Computed values

compound  symmetry  system  method  remark  result
orthorhombic lanthanum iron antimonide La3Fe2Sb6  Cmme  -  r²SCAN  -  magnetic moment 0.00 μB/atom
Ca7SnGe12O32  Cm  gap: HSE06, wavelength: 589, thickness: 500  r2SCAN with independent particles and HSE06's gap, where absorption reaches 1 per μm  by direct transitions alone, 0.28 eV above the indirect gap  photon energy at α = 1 × 10⁴ cm⁻¹ 3.44 eV
Mg2(O2)Cl2  P-3m1  -  HSE  -  calculated E_gap 5.32 eV
trigonal magnesium hafnium bismuth nitride Mg29Hf6BiN4  P3m1  -  r²SCAN  -  volume per atom 20.6 Å³/atom